DFT (r2SCAN) predicts that an O atom (bonded to 3 In; 2.86 Å from the defect) at interstitial H (charge -1; as H on metal; nearest metals In at 1.8 Å, In at 2.0 Å, In at 2.8 Å, In at 3.2 Å and In at 3.3 Å) in amorphous In2O3 (remark: such values missed their lab check; a learned potential made the glass; usually not the lowest form at this charge; the sign means little, as η is near 1) has an oxygen-17 quadrupolar coupling C_Q of 5.83 MHz and a η (EFG) of 0.90.
LAK on r2SCAN geometries predicts that an O atom (bonded to 1 Ga and 3 Zn; 3.47 Å from the defect) at interstitial H (charge -1; as a hydroxyl; nearest metals Zn at 2.4 Å, Ga at 2.4 Å, Ga at 2.5 Å, In at 2.7 Å and Zn at 2.7 Å) in amorphous InGaZnO4 generated with a cooling rate of 270 K/ps (remark: such values missed their lab check; a learned potential made the glass; the structure isn't a minimum in HSE06; it may ionize in a larger cell; metals trap two of the electrons, and in HSE06 such forms are almost never as stable as charge +1) has an oxygen-17 quadrupolar coupling C_Q of 2.03 MHz.
HSE06 on r2SCAN geometries gives an O atom (bonded to 2 In and 1 Ga; 3.50 Å from the defect) at an O vacancy (charge 0; the missing O was bonded to 1 In and 3 Ga; nearest metals Ga at 1.3 Å, In at 2.2 Å, Ga at 2.4 Å, Ga at 3.0 Å and In at 3.5 Å) in amorphous In-Ga oxide (In:Ga = 1:5) (remark: such values missed their lab check; a learned potential made the glass) an oxygen-17 quadrupolar coupling C_Q of 4.80 MHz.
DFT (r2SCAN) gives an O atom (bonded to 1 In, 2 Ga and 1 Zn at 1.91 to 2.24 Å) in amorphous In-Ga-Zn oxide (In:Ga:Zn = 1:2:1) (defect-free, quenched sample 3) (remark: such values missed their lab check; a learned potential made the glass) an oxygen-17 quadrupolar coupling C_Q of -2.90 MHz and a η (EFG) of 0.48.
DFT (r2SCAN) gives an O atom (bonded to 2 In and 1 Zn; 3.83 Å from the defect) at interstitial H (charge -1; as H on metal; nearest metals Zn at 1.7 Å, Zn at 1.7 Å, In at 2.7 Å, In at 3.2 Å and Zn at 3.4 Å) in non-crystalline In–Ga–Zn oxide with [In]:[Ga]:[Zn] = 2:1:2 (remark: such values missed their lab check; a learned potential made the glass; usually not the lowest form at this charge; the sign means little, as η is near 1) an oxygen-17 quadrupolar coupling C_Q of -3.86 MHz and a η (EFG) of 0.91.
LAK on r2SCAN geometries gives an O atom (bonded to 1 In and 2 Ga; 3.00 Å from the defect) at an O vacancy (charge 0; the missing O was bonded to 1 In, 1 Ga and 2 Zn; nearest metals Ga at 1.4 Å, Zn at 1.4 Å, In at 2.5 Å, Zn at 2.7 Å and Zn at 3.4 Å) in amorphous In-Ga-Zn oxide (In:Ga:Zn = 1:3:2) (remark: such values missed their lab check; a learned potential made the glass) an oxygen-17 quadrupolar coupling C_Q of 5.62 MHz.
HSE06 on r2SCAN geometries gives an O atom (bonded to 1 In and 2 Ga at 1.86 to 2.16 Å) in non-crystalline In–Ga–Zn oxide with [In]:[Ga]:[Zn] = 2:2:1 (undefected host, quenched structure no. 4) (remark: such values missed their lab check; a learned potential made the glass) an oxygen-17 quadrupolar coupling C_Q of 5.08 MHz.
HSE06 on r2SCAN geometries gives an O atom (neighbours In at 2.10 Å (which has 5 O), Zn at 2.15 Å (4 O), In at 2.15 Å (5 O), In at 2.19 Å (6 O); 2.65 Å from the defect) at an O vacancy holding one H (charge +1; as H on metal; the missing O was bonded to 3 In and 1 Ga; nearest metals In at 2.2 Å, In at 2.3 Å, Zn at 2.8 Å, In at 2.8 Å and Ga at 3.3 Å) in amorphous In-Ga-Zn oxide (In:Ga:Zn = 4:1:1) (remark: such values missed their lab check; a learned potential made the glass) an oxygen-17 quadrupolar coupling C_Q of -2.79 MHz and a η (EFG) of 0.51.
DFT (r2SCAN) predicts that an O atom (bonded to 3 In and 1 Zn; 2.98 Å from the defect) at an O vacancy holding two H (charge +2; as one H on metal and a hydroxyl; the missing O was bonded to 1 In, 1 Ga and 2 Zn; nearest metals In at 1.8 Å, Zn at 2.0 Å, Zn at 2.2 Å, Ga at 2.4 Å and Zn at 3.6 Å) in amorphous In-Ga-Zn oxide (In:Ga:Zn = 2:1:1) (remark: such values missed their lab check; a learned potential made the glass) has an oxygen-17 quadrupolar coupling C_Q of -2.15 MHz and a η (EFG) of 0.17.
DFT (r2SCAN) predicts that an O atom (bonded to 1 In, 1 Ga and 1 Zn; 2.92 Å from the defect) at an O vacancy (charge +2; the missing O was bonded to 2 In, 1 Ga and 1 Zn; nearest metals Ga at 2.0 Å, In at 2.1 Å, In at 2.5 Å, Zn at 2.6 Å and Zn at 3.2 Å) in non-crystalline In–Ga–Zn oxide with [In]:[Ga]:[Zn] = 4:2:3 (remark: such values missed their lab check; a learned potential made the glass) has an oxygen-17 quadrupolar coupling C_Q of 4.64 MHz and a η (EFG) of 0.51.
HSE06 on r2SCAN geometries predicts that an O atom (bonded to 3 Ga; 2.81 Å from the defect) at an O vacancy (charge 0; the missing O was bonded to 2 Ga; nearest metals Ga at 1.3 Å, Ga at 1.6 Å, Ga at 3.0 Å, Ga at 3.5 Å and Ga at 3.7 Å) in amorphous Ga2O3 (a-Ga2O3) (remark: such values missed their lab check; a learned potential made the glass; includes a lasting rearrangement of the glass) has an oxygen-17 quadrupolar coupling C_Q of 5.77 MHz.
LAK on r2SCAN geometries predicts that an O atom (bonded to 3 In and 1 Zn; 2.78 Å from the defect) at an O vacancy (charge +2; the missing O was bonded to 3 In and 1 Zn; nearest metals Zn at 2.1 Å, In at 2.2 Å, In at 2.3 Å, In at 2.3 Å and Ga at 3.4 Å) in non-crystalline In–Ga–Zn oxide with [In]:[Ga]:[Zn] = 10:1:1 (remark: such values missed their lab check; a learned potential made the glass) has an oxygen-17 quadrupolar coupling C_Q of 3.22 MHz.
r2SCAN with semicore states gives an O atom (bonded to 3 In and 1 Zn at 1.90 to 2.35 Å) in non-crystalline In–Ga–Zn oxide with [In]:[Ga]:[Zn] = 3:1:2 (undefected host, quenched structure no. 3) (remark: such values missed their lab check; a learned potential made the glass) an oxygen-17 quadrupolar coupling C_Q of 1.87 MHz.
DFT (r2SCAN) gives an O atom (bonded to 3 In and 1 Zn; to 2 In and 2 Zn without the defect; 2.75 Å from the defect) at interstitial H (charge -1; as H on metal; nearest metals In at 1.8 Å, In at 2.0 Å, In at 2.9 Å, Zn at 3.0 Å and Zn at 3.0 Å) in non-crystalline In–Ga–Zn oxide with [In]:[Ga]:[Zn] = 1:1:2 (remark: such values missed their lab check; a learned potential made the glass; usually not the lowest form at this charge; includes a lasting rearrangement of the glass) an oxygen-17 quadrupolar coupling C_Q of -2.93 MHz and a η (EFG) of 0.80.
LAK on r2SCAN geometries gives an O atom (bonded to 1 In, 2 Ga and 1 Zn at 1.91 to 2.12 Å) in amorphous In-Ga-Zn oxide (In:Ga:Zn = 3:2:1) (defect-free, quenched sample 1) (remark: such values missed their lab check; a learned potential made the glass) an oxygen-17 quadrupolar coupling C_Q of 2.46 MHz.
HSE06 on r2SCAN geometries gives an O atom (bonded to 4 Zn at 1.93 to 2.25 Å) in non-crystalline In–Ga–Zn oxide with [In]:[Ga]:[Zn] = 1:1:4 (undefected host, quenched structure no. 1) (remark: such values missed their lab check; a learned potential made the glass) an oxygen-17 quadrupolar coupling C_Q of 2.15 MHz.